Formula & Space group & Functional & Result \\
\hline
FrAg$_3$S$_2$ & P$\bar{3}$m1 & PBEsol & static relative permittivity 7.3 \\
Al$_5$NAs$_2$PSb & Cm & vdW-DF-C09 & atomic volume 20.7 Å³ per atom \\